{"compound": "SiO2(101) (α-cristobalite, 4.9 single silanols/nm²)", "system": "band of the Si-O stretch of OH bonded to Si (mixed with the motion of the slab's own bonds; the higher in wavenumber of 2 such; 3 modes per cell) at the reacting site after the step O-MoCl4* + BEt3 → O-MoEtCl3* + BEt2Cl (earlier: MoCl5 binds at O-H and loses Cl as HCl), cell area 1.6 nm²", "method": "r2SCAN+rVV10", "remark": "not checked against measurements; the product may have lower forms", "infrared intensity (per cell, field normal to the surface) [km/mol]": 16}